[r2SCAN+D3(BJ)-ATM] Cd₂Zn₃S₃Se₂ (space group #44), (010) in-plane biaxial strain of +3%: E_strain = 14.67 meV atom⁻¹, average in-plane normal stress (+ tensile, − compressive) = 3.400 GPa
[GGA-PBEsol] Bi₄O₇ (space group #2), (001) in-plane biaxial strain of -2%: E_strain = 6.146 meV atom⁻¹, average in-plane normal stress (+ tensile, − compressive) = -3.325 GPa
[GGA-PBEsol] Ba₂PbF₆ (space group #71), +1.6% biaxial strain parallel to (010), zero out-of-plane strain: E_strain = 4.256 meV atom⁻¹, average in-plane normal stress (+ tensile, − compressive) = 2.223 GPa
[PET-OMAD-S (machine-learned potential)] InGa₂AlAs₄ (space group #25), (001) in-plane biaxial strain of +1.6%: E_strain = 3.240 meV atom⁻¹, average in-plane normal stress (+ tensile, − compressive) = 1.339 GPa
[GGA-PBEsol] dihafnium sulfide (space group #194), uniaxial strain ∥ [11-20]: -1.2%: E_strain = 1.493 meV atom⁻¹, uniaxial stress (tension positive) = -1.998 GPa
[GFN1-xTB (tight binding)] Bi₄SeTe₅ (space group #166), uniaxial strain ∥ [1-100]: +1.6%: E_strain = 0.699 meV atom⁻¹, uniaxial stress (tension positive) = 0.493 GPa
[mBEEF] cadmium oxide (space group #225), (110) in-plane biaxial strain of -0.75%: E_strain = 1.067 meV atom⁻¹, average in-plane normal stress (+ tensile, − compressive) = -1.586 GPa
[PBEsol+D3(BJ)] lutetium pyrosilicate (space group #12), +3% biaxial strain parallel to (100), zero out-of-plane strain: E_strain = 20.96 meV atom⁻¹, average in-plane normal stress (+ tensile, − compressive) = 8.641 GPa
[MEAM (force field)] CoPt₈ (space group #139), (001) in-plane biaxial strain of -0.75%: E_strain = 1.293 meV atom⁻¹, average in-plane normal stress (+ tensile, − compressive) = -1.913 GPa
[PET-OMat-S (machine-learned potential)] GeSiC₂ (space group #160), shear strain of +3.6% between the [1-100] and [0001] directions: E_strain = 5.076 meV atom⁻¹, shear stress σs = 3.836 GPa
[PET-OMat-S (machine-learned potential)] zinc-blende GaN (space group F-43m), +2.25% uniaxial strain along [111], other dimensions held: E_strain = 6.308 meV atom⁻¹, uniaxial stress (tension positive) = 7.654 GPa
[GGA-PBEsol] Fe4HfSi3 (space group P4/mmm), -1% biaxial strain in the (001) plane: E_strain = 3.193 meV atom⁻¹, average in-plane normal stress (+ tensile, − compressive) = -4.423 GPa
[r²SCAN] wurtzite gallium phosphide (space group #186), -2.25% biaxial strain parallel to (11-20), zero out-of-plane strain: E_strain = 15.23 meV atom⁻¹, average in-plane normal stress (+ tensile, − compressive) = -5.476 GPa
[PET-OMat-S (machine-learned potential)] MgMnC₂O₆ (space group #148), -1.5% biaxial strain parallel to (10-10), zero out-of-plane strain: E_strain = 3.355 meV atom⁻¹, average in-plane normal stress (+ tensile, − compressive) = -3.684 GPa
[PET-MAD-S 1.6 (machine-learned potential)] GaAl₃N₄ (space group #12), -1.5% biaxial strain parallel to (001), zero out-of-plane strain: E_strain = 7.816 meV atom⁻¹, average in-plane normal stress (+ tensile, − compressive) = -10.14 GPa
[r²SCAN] In4AlN5 (space group Imm2), +2.4% uniaxial strain along [010]: E_strain = 4.494 meV atom⁻¹, uniaxial stress (tension positive) = 4.124 GPa
[PET-MAD-S 1.6+D3(BJ) (machine-learned potential)] InGa3Te2S2 (space group P3m1), +1.12% shear strain between [1-100] and [11-20]: E_strain = 0.212 meV atom⁻¹, shear stress σs = 0.269 GPa
[r²SCAN] trigonal AgC2N3 (space group P3121), +4.5% shear strain between [0001] and [11-20]: E_strain = 0.254 meV atom⁻¹, shear stress σs = 0.127 GPa
[PET-MAD-S 1.6 (machine-learned potential)] LaPdSi (space group #187), uniaxial strain ∥ [1-100]: -2.4%: E_strain = 2.665 meV atom⁻¹, uniaxial stress (tension positive) = -1.670 GPa
[r²SCAN] Ag₂ZnSiO₄ (space group #7), (001) in-plane biaxial strain of +3%: E_strain = 7.872 meV atom⁻¹, average in-plane normal stress (+ tensile, − compressive) = 3.235 GPa
[MS1] Ba₂SrCaO₄ (space group #10), shear strain of +3.6% between the [100] and [010] directions: E_strain = 3.295 meV atom⁻¹, shear stress σs = 1.580 GPa
[LAK] scandium oxysulfide (space group #164), uniaxial strain ∥ [0001]: -4.5%: E_strain = 18.19 meV atom⁻¹, uniaxial stress (tension positive) = -9.285 GPa
[PET-OMat-S (machine-learned potential)] HfCu2 (space group P6/mmm), +2.25% biaxial strain in the (0001) plane: E_strain = 6.699 meV atom⁻¹, average in-plane normal stress (+ tensile, − compressive) = 3.422 GPa
[r2SCAN+rVV10] In2Ga2PSb3 (space group P3m1), +0.8% uniaxial strain along [0001]: E_strain = 0.628 meV atom⁻¹, uniaxial stress (tension positive) = 0.850 GPa